Computed values

Y3Si2I (space group P-3m1) by PET-OMat-S (machine-learned potential) → formation energy per atom -0.8 eV atom⁻¹
KSnAs(10-10) (space group P63mc), 10.7 Å film by PBEsol → work function 3.1 eV
hexagonal close-packed K by PBE → ρ_calc 0.899 g cm⁻³ [experimental value: K (bcc, Im-3m): density 0.86 g/cm³]
GeSSe (space group P3m1), sheet, 3 layers by PBE+D3(BJ) → cleavage energy Ecl 0.4 J/m²
TiNiSi (space group F-43m) by PBEsol → direction-averaged hole mass mh (harmonic mean) 1.137 m_0, G_VRH 100.3 GPa, Young's modulus (Voigt–Reuss–Hill average) 251.7 GPa, C11 288.6 GPa, C12 111.7 GPa
CsSrI3 (space group P1) by PET-OMat-S+D3(BJ) (machine-learned potential) (remark: doubtful) → formation energy per atom -1.9 eV atom⁻¹
KLaTi2O6(100) (space group I-42m), 10.9 Å film by PBEsol → E_surf 0.9 J/m²
wurtzite CdTe (space group P63mc), (11-20) surface, 11.6 Å film by PBEsol+D3(BJ) → E_vac − E_VBM 5.4 eV [experimental value: CdTe (F-43m): ionisation energy 5.78 eV]
CsI (space group Fm-3m), (001) surface, 7.6 Å film by PBEsol → E_vac − E_VBM 5.5 eV [experimental value: CsI (Pm-3m): ionisation energy 6.45 eV (photoelectric threshold)]
Al7P4As3 (space group R3m), neutral phosphorus-site vacancy (V_P) (site 2 of 4), 42-atom cell, from the pure elements by PET-OMat-S (machine-learned potential) → formation enthalpy 3.9 eV
Pb2SeTe (space group P4mm), (110) surface, 9.5 Å film by r2SCAN → E_surf 0.2 J/m²
Ga2NAs (space group Pmn21) by PBE+D3(BJ) → calculated VBM–CBM gap 0.0 eV
BaHCl, (100) film, about 9 Å thick by PBE+D3 → EA 1.3 eV
Al3InN4 (space group P-43m), neutral nitrogen-site vacancy (V_N), 32-atom cell, from the pure elements by PBE → formation enthalpy 4.0 eV
InAl2P3 (space group P3m1), lead dopant on an indium site (Pb_In), under -2.4% of biaxial strain in the (0001) plane ({111} on the underlying cubic axes), 1 in 4 by PET-MAD-S 1.6 (machine-learned potential) → energy of substitution 1.6 eV
ZrTi2FeNi2 (space group P21/m) by MACE-MPA-0 (machine-learned potential) (remark: doubtful) → G_VRH 37.56 GPa, Young's modulus (Voigt–Reuss–Hill average) 103.3 GPa, Poisson's ratio (Voigt–Reuss–Hill average) 0.376, longitudinal sound velocity vl (polycrystalline) 5.250 km s⁻¹, transverse wave speed cT in a polycrystalline solid 2.341 km s⁻¹, Debye temperature ΘD from the average sound velocity 322.2 K